{"compound": "SiO2 on Si(001) under 1.5% biaxial tension", "system": "Si atom (bonded to 1 H at 1.49 Å and 4 O at 1.69 to 1.75 Å; bonded to the added H; 4.3 Å into the amorphous SiO2 from the interface) at interstitial H (charge -1; 5.3 Å into the amorphous SiO2 from the interface) in a stack", "method": "HSE06 ΔSCF", "remark": "atoms' shifts narrowly missed their lab check; one small model of the interface; the frozen core made Si's shifts 12% too large in test molecules; includes this model's interface dipole", "Si 2p CLS vs. the average BE inside defect-free Si [eV]": 2.11}